Within rev-vdW-DF2, a 3-atom Cu cluster on α-cristobalite SiO2(101) with 4.9 Cl per nm² (lowest form found, unreacted with the surface) (remark: the same calculation in r2SCAN+rVV10 missed its lab check) is found to have an average adatom–adatom binding energy per atom of the cluster, isolated-adatom reference (positive = attractive) of 1.31 eV, a detachment energy of one atom to an isolated adatom of 1.39 eV, an energy per atom relative to the bulk metal of 2.11 eV and an average binding energy per atom of the supported cluster, free-atom reference (positive = bound) of 1.49 eV.

La-Ta co-doped m-HfO2 (P21/c), 6.25 cat% La and 6.25 cat% Ta (film constrained in plane to the (001) net of the polar phase, biaxially strained by -2%, own lowest-energy orientation, alloy modeled by one Hf28La2Ta2O64 SQS) was studied in r²SCAN+rVV10, where its mean BEC of La equals 4.35 e, its mean BEC of Hf equals 5.18 e, its mean BEC of Ta equals 6.23 e and its mean BEC of O equals -2.60 e.

the gas-phase reaction HfCl3(NCO) → HfCl3 + NCO was studied in a collision-limit estimate on r²SCAN-D4//PBE0-D3(BJ) (remark: not checked against measurements), where its log10(k∞,max/s⁻¹) at 200 °C equals -37.8, its log10(k∞,max/s⁻¹) at 300 °C equals -28.0 and its log10(k∞,max/s⁻¹) at 400 °C equals -21.1.

Within LAK + a wind-force scattering model, the exchange of a solute Ti atom with a neighboring Ta vacancy in cubic elemental tantalum (Im-3m) (d = 2.86 Å, Δ(x, y, z) = (0.5, 0.5, 0.5) in fractional coordinates) (remark: the same calculation in r2SCAN missed its lab check; its sign is often wrong in transition metals) is found to have a K (= Z*w·ρ, j ∥ jump direction, negative along the electron flow) of 32 μΩ-cm.

gaseous AlH(NMe2)⁻ (anion of: (dimethylamido)hydridoaluminium) was studied in ωB97M-V//ωB97X-D3(BJ), where its multiplicity of the most stable spin state equals 1.

Within r²SCAN+rVV10, an unsupported 8-cation-layer Hf0.5Zr0.5O2 (100) slab cleaved from the tetragonal P42/nmc phase (clean film at a biaxial strain of -1.5%, Hf planes alternating with Zr planes, indexed to a 3.6 × 3.6 × 5.2 Å bulk cell) (remark: not checked against measurements; the film left that phase as it relaxed, and what it became depends on the search; the k-mesh can miss a band edge) is found to have a two-surface average ionization energy (IE) of 5.84 eV, an electron affinity E_vac − EC (avg. of both sides) of 1.94 eV and a computed electronic band gap (counting any surface states) of 3.91 eV.

cyclo[CH(SiCl)CHCHCHCH](ad) → C5H5(ad) + SiCl(ad) on MoSi2(112) (tetragonal, Si-terminated, C5H5 = cyclopentadienyl) was studied in rev-vdW-DF2 (remark: not checked against measurements; the surface itself rearranges), where its reaction energy at infinite separation of the adsorbed species equals 0.42 eV.

Within r²SCAN ΔSCF on r²SCAN+rVV10 geometries, a surface N atom (bonded to 2 H and Si, and to Hf of the adsorbate; donating an H bond to N; level with the adsorbate-free surface's top heavy atom) beside intact adsorbed Hf(OEt)4 on β-Si3N4(0001) slab terminated by 6.0 NH2 and 6.0 NH per square nanometer of surface (surface concentration Γ = 0.67 nm⁻²) (remark: its lab check passed, but had no case like this) is found to have an EB(N 1s) (adsorbate-free surface E_vac = 0, calibrated to one experimental line) of 402.41 eV, a N 1s relative binding energy (substrate line set to zero) of 1.99 eV, a N 1s XPS shift due to initial-state effects, measured from the substrate's own peak of 1.29 eV and a final-state contribution to the N 1s core-level shift relative to the substrate peak of 0.70 eV.

Within ωB97M-V//ωB97X-D3(BJ), the gas-phase dissociative ionization e⁻ + Se(NH2)(NEtMe) → Se(NH2) + NEtMe⁺ (rearranged) + 2 e⁻ (remark: not checked against measurements) is found to have a thermochemical onset at 0 K of 7.08 eV.

Within RPBE//r²SCAN+rVV10, the reaction NH3(g) → N(surface) + 3/2 H2(g) on initially bare Ge(100), with buckled dimers (p(2×2)), after adsorbing 12.5 N per nm² (1.28 nm² cell) (remark: r2SCAN+rVV10 missed its lab check on metals; a rebuilt layer, which a real surface needn't reach) is found to have an integral reaction energy at this coverage, averaged from zero coverage of 1.27 eV.

Within ωB97M-V//PBE0-D3(BJ), the gas-phase reaction SiBr2Cl2 → SiBr2Cl + Cl (remark: not checked against measurements) is found to have a reaction enthalpy ΔrH at T = 298 K of 450.0 kJ/mol.

Within PBEsol, a single Ru adatom on monolayer WS2 (not reacted with the substrate) (remark: the same calculation in r2SCAN+rVV10 missed its lab check) is found to have an E_bind vs. free atom (> 0 if bound) of 3.46 eV.